1. m-ZrO2, Si_Zr, defect charge 0, C1 point symmetry: r2SCAN (remark: the structure may be metastable in r2SCAN) ⟨d(Si–O)⟩ over 3 O neighbors of the defect Si 1.655 angstrom, total magnetic moment (spin contribution) 0 Bohr magnetons
2. baddeleyite-type HfO2, Si_Hf–Si_Hf complex, defect charge 0, C1 point symmetry: RPBE at r2SCAN's lattice avg. Si–O separation (3 O neighbours, Si of the defect nearer to its closest O) 1.675 angstrom, mean Si–O distance over 3 neighbors of the defect Si with the longer nearest-O distance 1.770 angstrom
3. ZnGaInO4 in P2/m, #10, Si_Ga–N_O complex, Ga and Zn arranged in rows, defect of C1 symmetry in the 0 charge state: HSE06 at r2SCAN's lattice ⟨d(Si–O)⟩ over 3 O neighbors of the defect Si 1.676 angstrom, d(N–Si) at the defect 1.704 angstrom
4. sapphire (Al2O3), Si_Al, defect charge -1, C3 point symmetry: HSE06 at r2SCAN's lattice ⟨d(Si–O)⟩ over 3 O neighbors of the defect Si 1.712 angstrom